Calculated properties

- the gas-phase dissociative electron attachment e⁻ + CoH2 → CoH⁻ + H: ωB97M-V//ωB97X-D3(BJ) (remark: not checked against measurements; a ground state's spin is unsure) thermodynamic energy threshold E_thr at 0 K 1.85 eV
- gas-phase dissociative electron attachment e⁻ + BMe2(OAc) → BMe(OAc) + CH3⁻: B2GP-PLYP-D3(BJ)//ωB97X-D3(BJ) (remark: not checked against measurements) thermodynamic energy threshold E_thr at 0 K 3.47 eV
- gas-phase DEA reaction e⁻ + MgF → Mg + F⁻: ωB97M-V//ωB97X-D3(BJ) (remark: not checked against measurements) thermodynamic energy threshold E_thr at 0 K 0.92 eV
- gas-phase dissociative electron attachment e⁻ + Ru(allyl)I(CO)2 → RuI(CO)2 + allyl⁻: ωB97M-V//ωB97X-D3(BJ) (remark: not checked against measurements) thermodynamic energy threshold E_thr at 0 K 1.97 eV
- gas-phase dissociative electron attachment e⁻ + Zr(MeCp)(OMe) → Zr(MeCp) + OCH3⁻: r2SCAN-D4//ωB97X-D3(BJ) (remark: not checked against measurements; a ground state's spin is unsure) thermodynamic energy threshold E_thr at 0 K 3.59 eV
- gas-phase dissociative ionization e⁻ + AlMe(NMe3) → Al(NMe3)⁺ + CH3 + 2 e⁻: B2GP-PLYP-D3(BJ)//ωB97X-D3(BJ) (remark: not checked against measurements) thermodynamic energy threshold E_thr at 0 K 7.42 eV
- gas-phase ion-pair formation e⁻ + PhNO2 → Ph⁺ + NO2⁻ + e⁻, parent molecule: nitrobenzene: ωB97M-V//ωB97X-D3(BJ) (remark: not checked against measurements) thermodynamic energy threshold E_thr at 0 K 8.98 eV
- the gas-phase dissociative ionization e⁻ + Ta(GeH3)Cl4 → TaCl4 + GeH3⁺ + 2 e⁻: ωB97M-V//ωB97X-D3(BJ) (remark: not checked against measurements) thermodynamic energy threshold E_thr at 0 K 9.59 eV
- gas-phase dissociative ionization e⁻ + tBuCl → tBu + Cl⁺ + 2 e⁻, parent molecule: tert-butyl chloride: B2GP-PLYP-D3(BJ)//ωB97X-D3(BJ) (remark: this method's mean absolute error is over its lab check's limit) thermodynamic energy threshold E_thr at 0 K 16.39 eV
- dissociative electron attachment to gas-phase IrOCl4 yielding IrCl4⁻ + O: ωB97M-V//ωB97X-D3(BJ) (remark: not checked against measurements; unsure, as CCSD(T) disagrees) thermodynamic energy threshold E_thr at 0 K -1.96 eV
- gas-phase dissociative ionization e⁻ + AlMe(SMe) → Al(SMe)⁺ + CH3 + 2 e⁻: r2SCAN-D4//ωB97X-D3(BJ) (remark: not checked against measurements) thermodynamic energy threshold E_thr at 0 K 9.86 eV
- O⁻ + WH⁺ ion-pair channel of gas-phase W(O)H under electron impact: CCSD(T)//ωB97X-D3(BJ) (remark: not checked against measurements; some of this molecule's thresholds have a large triples correction) thermodynamic energy threshold E_thr at 0 K 13.76 eV